DFT results

- Sr2ZrTiO6 in P21/c: rigid-ion Morse (force field) bulk modulus 160 GPa
- TaIn2O4 in Imma, no. 74: r2SCAN volume 15.9 Å³ per atom
- Zr2B3 in Cmcm: PBEsol density of states within about 0.2 eV of the Fermi level 0.389 states/eV per atom, shear modulus (Hill average) 190.8 GPa, Young's modulus (Hill average) 441.7 GPa, Poisson's ratio (Hill average) 0.158, longitudinal speed of sound in a polycrystal 8.620 km/s, transverse speed of sound in a polycrystal 5.495 km/s
- CoNiAl2 in Pmma, no. 51, -1% equibiaxial strain in (010): EAM (force field) energy relative to the unstrained cell 1.801 meV/atom, mean in-plane stress, positive in tension -2.477 GPa
- Rh3Ni in R-3m, no. 166: TM density of states within about 0.2 eV of the Fermi level 1.410 states/eV per atom, mean Fermi velocity 3.989 10⁵ m/s, spin polarisation near the Fermi level -14.50 %, largest spin moment on one atom 0.596 μB
- AgF2H in R-3m: PBEsol (remark: doubtful) hole mass (harmonic mean over directions) 5.093 m_e
- Cu2ZnGeS4 in Ama2, no. 40: r2SCAN volume 18.5 Å³ per atom
- C16H4Br4N4 in P-1, no. 2, +1.2% equibiaxial strain in (100): r2SCAN+D4 (remark: doubtful) hole mass (harmonic mean over directions) 1.208 m_e
- BeCdSnGeP4 in I-4, no. 82: MACE-MPA-0 (machine-learned potential) volume 21.7 Å³ per atom
- BaZnInGa2 in Imm2, no. 44: rMS-RPBEl density of states within about 0.2 eV of the Fermi level 0.394 states/eV per atom
- ScSiO in R-3m, no. 166: GW (G0W0@r2SCAN) computed smallest direct gap 1.546 eV, median energy of the optical transitions 4.370 eV
- BiNS2F6 in Cmmm, no. 65, [100], [010] shear strain component = +0.75%: HSE06+D3 (remark: doubtful) mean electron effective mass 1.22 electron masses
- Y2SiCrO8 in I-4, no. 82: HSE06 onset of strong absorption (10 per μm) 2.452 eV, reflectance at 589 nm 21.79 %, refractive index at 589 nm 2.728, extinction coefficient at 589 nm 0.234, refractive index at 193 nm 1.814, extinction coefficient at 193 nm 0.679
- Sn5SiC4 in Cm: PET-MAD-S 1.6 (machine-learned potential) volume 17.4 Å³ per atom
- Hf2Ag2ZnF14 in C2/m, no. 12, external pressure of 7.5 GPa: r2SCAN50 computed smallest direct gap 3.494 eV
- Pt5Ni2Si2Ge2 in P3m1: PBEsol density of states within about 0.4 eV of the Fermi level 0.399 states/eV per atom